A15 Mo3Al, at the lattice parameters of Mo3Si
functional: PBEsol
room-temperature resistivity: 16.3 uOhm cm
measured: unstrained Mo3Al (Pm-3n): resistivity 45.9 μΩ cm (293 K)